DFT results

compound  space group  system  method  result
rhombohedral Pr2NiIr3 (20-25) surface  R-3m  no spin  r2SCAN  work function 3.31 eV
cubic Nd2Sn2O7  Fd-3m  ion: Cu, by: interstitial, directions: 1  r²SCAN (on a learned potential's structures, which DFT didn't relax again where its forces were small, with any size correction from that potential's own relaxations)  migration barrier for interstitial Cu along the easiest path 1.61 eV